2V_S (adjacent, same sublayer) in free-standing monolayer 1T-PtS$_{2}$ by rev-vdW-DF2 (remark: such values missed their lab check) → (1+/0) level relative to the valence band maximum 0.21 eV, (1+/0) level's depth below the conduction band minimum 1.55 eV, ε(+1/0) − E$_{vac}$ -6.36 eV, (0/1−) level relative to the valence band maximum 1.73 eV, (0/1−) level's depth below the conduction band minimum 0.03 eV, ε(0/-1) − E$_{vac}$ -4.84 eV
wurtzite BeO, Cl interstitial defect by G0W0 from r2SCAN + r2SCAN relaxation energies (remark: a lower state may be missing; the guest may have taken a host atom's site; the host's gap may be too narrow; the carriers probably lie mostly on the host's atoms; not converged with the cell's size; not checked against measurements) → (1+/1−) level relative to the valence band maximum 5.59 eV
diamond cubic Si (Fd$\bar{3}$m), substitutional Ta, spin state with total moment 1 μB for defect charge 0 and 2 μB for defect charge -1 by HISS (remark: this method missed its lab check) → (0/1−) level relative to the valence band maximum 1.02 eV, (0/1−) level's depth below the conduction band minimum 0.39 eV [experiment: Si (Fd-3m): defect level below the conduction band 0.22 eV (for Ta, acceptor)]
BN (F-43m), Ni on B's site, in its lowest form at each charge by HSE06 (remark: not checked against measurements) → (1+/0) level relative to the valence band maximum 0.15 eV, pressure coefficient of ε(+1/0) − E$_{V}$ 3 meV/GPa, pressure coefficient of the (+1/0) transition level relative to the conduction band, as depth below the CBM 0 meV/GPa
4H-SiC (P6$_{3}$mc), Cr-on-C substitution, site 2a, first coordination shell 4 × Si, average site–Si distance 1.89 Å by DD-RSH-CAM (remark: less sure for a partly filled d or f shell; this method missed its lab check) → (3+/2+) level relative to the valence band maximum 0.67 eV, (3+/2+) level's depth below the conduction band minimum 2.66 eV, (2+/1+) level relative to the valence band maximum 1.05 eV, (2+/1+) level's depth below the conduction band minimum 2.28 eV, (1+/0) level relative to the valence band maximum 2.56 eV, (1+/0) level's depth below the conduction band minimum 0.77 eV [experiment: SiC (4H, P63mc): defect level below the conduction band 0.74 eV (for Cr, donor, deeper level)]
interstitial atom of Ga sitting inside the free-standing GaTe monolayer by r2SCAN+rVV10+SOC (remark: such values missed their lab check) → (1+/1−) level relative to the valence band maximum 1.08 eV, (1+/1−) level's depth below the conduction band minimum 0.63 eV, ε(+1/-1) − E$_{vac}$ -4.33 eV
vacancy of S in free-standing monolayer MoSSe (Janus 2H) by HSE06 (remark: such values missed their lab check) → (0/1−) level relative to the valence band maximum 1.66 eV, (0/1−) level's depth below the conduction band minimum 0.45 eV, ε(0/-1) − E$_{vac}$ -4.41 eV
WO3 (P21/c), As on W's site by DD-RSH-CAM (remark: the carriers may be the host's own; a charge may not be stable; this method missed its lab check) → (3+/2+) level relative to the valence band maximum 1.75 eV, (3+/2+) level's depth below the conduction band minimum 2.14 eV